Computed values

Ti$_3$AlC(001)/m-HfO$_2$(001)/Ti$_3$AlC(001) stack, O atom (bonded to 1 Si at 1.63 Å, 1 Hf at 2.04 Å and 1 Ti at 2.07 Å; bonded to the added Si; 2.0 Å into the monoclinic HfO2(001) from the electrode's outer plane) at Si on Hf's site (2.9 Å into the monoclinic HfO2(001) from the electrode's outer plane) in a stack
functional: LAK ΔSCF on r²SCAN geometries
remark: atoms' shifts narrowly missed their lab check; one small model of the interface; the stack's own moments are left out
ΔE$_B$(O 1s) relative to the same atom in the defect-free system: 1.11 eV

SiO$_2$/Si(001) under 1.5% biaxial tension, O atom (bonded to 2 Si at 1.60 to 1.62 Å with an angle of 149°; 4.3 Å from the defect's centre; 4.2 Å into the amorphous SiO2 from the other interface) at interstitial H (charge -1; 5.3 Å into the amorphous SiO2 from the interface) in a stack
functional: HSE06 ΔSCF
remark: atoms' shifts narrowly missed their lab check; one small model of the interface
ΔE$_B$(O 1s) relative to the same atom in the defect-free system: -0.53 eV

amorphous 1:1:2 indium-gallium-zinc oxide, O atom (neighbours Ga at 1.85 Å (which has 4 O), Ga at 1.87 Å (4 O), Zn at 1.89 Å (4 O); 3.71 Å from the defect) at an O vacancy (charge 0; the missing O was bonded to 2 Ga and 1 Zn; nearest metals Zn at 1.5 Å, Ga at 1.8 Å, Ga at 2.1 Å, Zn at 3.1 Å and Zn at 3.3 Å)
functional: HSE06 ΔSCF on r²SCAN geometries
remark: not checked against measurements; a learned potential made the glass; includes a lasting rearrangement of the glass
O 1s core-level shift (CLS) from the mean O binding energy in the pristine film: 0.32 eV

HfZrO$_4$ [Pc], pair made of substitutional C on the O site and substitutional Ta on the Hf site (C$_{O}$–Ta$_{Hf}$), polar orthorhombic phase, Hf and Zr in alternate (001) planes, charge -3, on the O site with 2 Hf at 2.13 to 2.25 Å and 2 Zr at 2.13 to 2.26 Å, atom: O with 1 Hf at 2.05 Å, 1 Ta at 2.13 Å, 2 Zr at 2.18 to 2.44 Å and 3 O at 2.46 to 2.56 Å, 2.1 Å from the defect
functional: PBEsol ΔSCF on r²SCAN geometries
remark: such values missed their lab check
ΔE$_B$(O 1s) relative to the same site in the perfect lattice: -0.22 eV
ΔE$_B$(O 1s) relative to the perfect-crystal O site average: -0.44 eV

monoclinic HfO$_2$, pair made of substitutional Ca on the Hf site and substitutional Si on the Hf site (Ca$_{Hf}$–Si$_{Hf}$), charge -2, atom: O with 1 Si at 1.62 Å, 1 Hf at 2.01 Å and 1 Ca at 2.30 Å, 1.6 Å from the defect
functional: HSE06 ΔSCF on r²SCAN geometries
remark: such values missed their lab check
ΔE$_B$(O 1s) relative to the same site in the perfect lattice: 0.17 eV
ΔE$_B$(O 1s) relative to the perfect-crystal O site average: -0.09 eV

amorphous Ga-Zn oxide (Ga:Zn = 2:1), O atom (neighbours Ga at 1.90 Å (which has 4 O), Ga at 1.91 Å (4 O), Ga at 1.93 Å (4 O); 2.78 Å from the defect) at an O vacancy (charge 0; the missing O was bonded to 2 Ga and 1 Zn; nearest metals Ga at 1.7 Å, Zn at 1.7 Å, Ga at 2.4 Å, Ga at 3.2 Å and Ga at 3.5 Å)
functional: r²SCAN ΔSCF
remark: not checked against measurements; a learned potential made the glass
O 1s core-level shift (CLS) from the mean O binding energy in the pristine film: 0.84 eV

alpha-SnO [P4/nmm], substitutional K on the Sn site (K$_{Sn}$), charge -1, atom: O with 3 Sn at 2.13 to 2.15 Å and 1 K at 2.61 Å, 2.6 Å from the defect
functional: r²SCAN ΔSCF
remark: such values missed their lab check
binding-energy shift of the O 1s photoemission peak from its position in the defect-free material: -0.54 eV
initial-state O 1s binding-energy shift with respect to the pristine crystal: -0.71 eV
screening contribution to the O 1s binding-energy shift with respect to the pristine crystal: 0.17 eV

baddeleyite (ZrO$_2$), pair made of substitutional N on the O site and substitutional Ta on the Zr site (N$_{O}$–Ta$_{Zr}$), charge 0, on the O site with 4 Zr at 2.15 to 2.27 Å, atom: O with 1 Ta at 1.98 Å and 2 Zr at 2.14 to 2.21 Å, 2.0 Å from the defect
functional: HSE06 ΔSCF on r²SCAN geometries
remark: such values missed their lab check
ΔE$_B$(O 1s) relative to the same site in the perfect lattice: 0.28 eV
ΔE$_B$(O 1s) relative to the perfect-crystal O site average: 0.03 eV

amorphous In-Ga-Zn oxide (In:Ga:Zn = 1:4:1), O atom (neighbours Ga at 1.90 Å (which has 4 O), Zn at 1.92 Å (4 O), Ga at 1.95 Å (5 O), Zn at 2.40 Å (4 O); 2.44 Å from the defect) at interstitial H (charge -1; as H on metal; nearest metals Ga at 1.7 Å, Zn at 1.9 Å, Zn at 2.6 Å, Ga at 3.1 Å and Ga at 3.3 Å)
functional: r²SCAN ΔSCF
remark: not checked against measurements; a learned potential made the glass; usually not the lowest form at this charge; without the cell's charged background, about 0.2 eV higher per unit of positive charge
O 1s core-level shift (CLS) from the mean O binding energy in the pristine film: -0.50 eV

InGaZnO$_4$ with an amorphous structure, hydroxyl's O at interstitial H (charge +1)
functional: r²SCAN ΔSCF
remark: a learned potential made the glass; without the cell's charged background, about 0.2 eV higher per unit of positive charge; some sites aren't minima in HSE06; some sites include a lasting rearrangement of the glass
O 1s core-level binding energy shift relative to the O average in the defect-free film, averaged over the 7 sites bonded to 2 In and 1 Ga: 1.63 eV
O 1s core-level binding energy shift relative to the O average in the defect-free film, averaged over the 9 sites bonded to 1 In and 1 Ga: 1.16 eV

SiO$_2$/Ge(001), O atom (bonded to 1 P at 1.61 Å and 1 Si at 1.64 Å with an angle of 140°; bonded to the added P; 0.8 Å into the amorphous SiO2 from the interface) at a Ge dangling bond (backed by two Ge and one O) with P in place of the Ge (charge 0; 0.6 Å into the Ge from the interface) in a stack
functional: PBEsol ΔSCF on HSE06 geometries
remark: atoms' shifts narrowly missed their lab check; one small model of the interface
O 1s CLS vs. mean BE inside defect-free a-SiO$_2$: -0.40 eV
O 1s initial-state shift with respect to the average binding energy in the interior of the amorphous SiO$_2$ without the defect: 0.94 eV
final-state term in ΔE$_B$(O 1s), taking the interior mean of the defect-free amorphous SiO$_2$ as zero: -1.34 eV

amorphous SiO2 between Ru(0001) electrodes with 1.1 more O per nm², O atom (bonded to 1 Si at 1.57 Å and 1 La at 2.19 Å with an angle of 148°; bonded to the added La; 3.7 Å into the amorphous SiO2 from the electrode's outer plane) at La on Si's site (2.8 Å into the amorphous SiO2 from the electrode's outer plane) in a stack
functional: LAK ΔSCF on r²SCAN geometries
remark: atoms' shifts narrowly missed their lab check; one small model of the interface; the shift's zero is unsure by a few tenths of an eV
O 1s CLS vs. the mean BE 3–5.5 Å from the metal in defect-free a-SiO$_2$: -2.10 eV

amorphous SiO2 on amorphous InGaZnO4 (model 2), O atom (bonded to 1 N at 1.45 Å, 1 Ga at 1.97 Å and 1 In at 2.13 Å; bonded to the added N; 1.6 Å into the amorphous InGaZnO4 from the interface) at an O vacancy with added N (charge +1; 2.2 Å into the amorphous InGaZnO4 from the interface) in a stack
functional: HSE06 ΔSCF
remark: atoms' shifts narrowly missed their lab check; one small model of the interface; includes a wider rearrangement of the stack; atoms move off their sites
ΔE$_B$(O 1s) relative to the same atom in the defect-free system: 0.90 eV

amorphous HfO2 on amorphous SiO2, O atom (bonded to 1 Si at 1.67 Å and 2 Hf at 2.03 to 2.25 Å; 2.9 Å from the defect's centre; 0.2 Å into the amorphous SiO2 from the interface) at an O vacancy with added F (charge +1; 1.2 Å into the amorphous HfO2 from the interface) in a stack
functional: r²SCAN ΔSCF on HSE06 geometries
remark: atoms' shifts narrowly missed their lab check; one small model of the interface; includes a wider rearrangement of the stack; includes this model's interface dipole
O 1s CLS vs. mean BE inside defect-free a-HfO$_2$: 1.40 eV

amorphous In-Ga-Zn oxide (In:Ga:Zn = 3:2:1), O atom (neighbours Ga at 1.93 Å (which has 4 O), In at 2.04 Å (4 O), In at 2.20 Å (5 O), In at 2.50 Å (5 O); 2.03 Å from the defect) at an O vacancy (charge +2; the missing O was bonded to 1 In, 1 Ga and 1 Zn; nearest metals Ga at 2.1 Å, Zn at 2.1 Å, In at 2.2 Å, Ga at 3.1 Å and Ga at 3.3 Å)
functional: r²SCAN ΔSCF
remark: not checked against measurements; a learned potential made the glass; without the cell's charged background, about 0.2 eV higher per unit of positive charge
O 1s core-level shift (CLS) from the mean O binding energy in the pristine film: 1.03 eV

Pt(111)/amorphous HfO$_2$/Pt(111) stack, O atom (bonded to 1 H at 0.99 Å and 3 Hf at 2.23 to 2.66 Å; bonded to the added H; 2.8 Å into the amorphous HfO2 from the electrode's outer plane) at H on O's site (1.9 Å into the amorphous HfO2 from the electrode's outer plane) in a stack
functional: LAK ΔSCF on r²SCAN geometries
remark: atoms' shifts narrowly missed their lab check; one small model of the interface; the stack has a lower, rebuilt form; includes a wider rearrangement of the stack; atoms move off their sites; the shift's zero is unsure by a few tenths of an eV
O 1s CLS vs. the mean BE 3–5.5 Å from the metal in defect-free a-HfO$_2$: 1.09 eV